Calculated properties

scheelite-type zirconium silicate, Ru dopant on a Zr site (Ru_{Zr}), 1 in 4; evGW@r2SCAN (remark: doubtful); computed widest gap near the Fermi level 2.483 eV [experiment: undoped ZrSiO4 (phase not stated): band gap = 6.5 eV (approximate)]
La2TaNbO8 (Cm); MACE-MPA-0+D3(BJ) (machine-learned potential); bulk modulus 133 GPa
Sc₂C₃N₆ (R32); HSE06; computed band gap 4.20 eV
VSe2 (P-6m2), sheet, 3 layers; r2SCAN+D3(BJ); cleavage energy 0.46 J/m²
Mo₃ReS₆Te₂ (P1), I dopant on a S site (I_{S}) (site 6 of 6), 1 in 12; vdW-DF-cx; density of states within about 0.4 eV of the Fermi level 0.258 states/eV per atom
Ba₂SrAl₂As₄ (C2/m); r2SCAN+D3(BJ); computed band gap 0.57 eV
Y₂IrPd₃Ga₄ (P4̄m2), Ag dopant on an Ir site (Ag_{Ir}), 1 in 4; PBEsol; substitution energy 0.85 eV
NiHfP2 (P4/nmm), neutral P interstitial, 32-atom cell; r2SCAN; largest shift of a host atom 0.880 Å
Cs₄CuBr₃ (Cmmm); PET-MAD-S 1.6 (machine-learned potential); shear modulus (Hill average) 5.15 GPa; Young's modulus (Hill average) 13.14 GPa; highest zone-centre vibration of the computed cell 74.87 cm⁻¹; Poisson's ratio (Hill average) 0.276; longitudinal speed of sound in a polycrystal 2.167 km/s; transverse speed of sound in a polycrystal 1.206 km/s
CdZnS₂ (I4̄m2), Te dopant on a S site (Te_{S}) (next to 2 Cd and 2 Zn), 1 in 16; HSE06; computed widest gap near the Fermi level 2.019 eV; computed gap between filled and empty levels 2.019 eV
ZnSnPSb (I2₁2₁2₁); B1WC; computed widest gap near the Fermi level 0.532 eV; computed gap between filled and empty levels 0.532 eV
VNi₇ (Fm3̄m), neutral vacancy on the Ni sublattice (v_{Ni}) (next to 12 Ni), 32-atom cell, Ni-rich; r2SCAN+rVV10 (remark: doubtful); formation energy 1.41 eV